compound, symmetry, functional, result
Mn2GaC MAX phase, P63/mmc, DFT-r2SCAN, bulk modulus 165 GPa
Cs2PbF8, C2/m, DFT-r2SCAN, distance to the next valence band 0.01 eV
Rb2BaU2S7, I4/mmm, r2SCAN+rVV10, volume 30 Å³/atom
CaLa2Pd4Sb3, P-4m2, DFT-r2SCAN, resistivity times mean free path along worst axis 57.4 ×10⁻¹⁶ Ω m²
La3Cu2Al4, C2/m, DFT-r2SCAN, absorption of a small sphere in water (400 to 700 nm) 18 μm²/μm³; absorption of a small sphere in water (700 to 1350 nm) 5.3 μm²/μm³
NH4In(C2O4)2·2H2O, P6_222, r2SCAN+rVV10, field gradient Vzz (N) -0.27 ×10²¹ V/m²; field gradient's asymmetry (N) 0.26; quadrupole coupling size (N) 0.132 MHz; highest NQR line (N) 0.108 MHz; field gradient Vzz (In) -5.25 ×10²¹ V/m²; field gradient's asymmetry (In) 0.49
ScNi5Sb, P4/mmm, DFT-r2SCAN, resistivity times mean free path along worst axis 43.5 ×10⁻¹⁶ Ω m²
Ba3Be2[B4O9(OH)](BO3), Cm, DFT-r2SCAN, electron mass (at 6° from c) 0.66 m_e; electron mass (along b) 0.70 m_e; electron mass (at 6° from the normal to the bc plane) 0.74 m_e
YbMn(PO4)2, P-1, r2SCAN+U, nearest neighbours (P–O) 1.52 Å; nearest neighbours (Mn–O) 1.87 Å; nearest neighbours (Yb–O) 2.19 Å
MnICl, P2_1/c, DFT-HSE06, theoretical band gap 3.7 eV
TaNb4V, P-3m1, DFT-r2SCAN, theoretical band gap 0.0 eV
RbTl(BF4)2, R-3m, r2SCAN shifted to the HSE06 gap + spin-orbit coupling, onset of direct absorption at 1 per μm 7.25 eV; theoretical onset above band gap 0.49 eV; onset of direct absorption at 10 per μm 7.25 eV; direct absorption at 589 nm 0.00 per μm; efficiency of an ideal solar cell 0.5 μm thick by direct absorption 0.0 %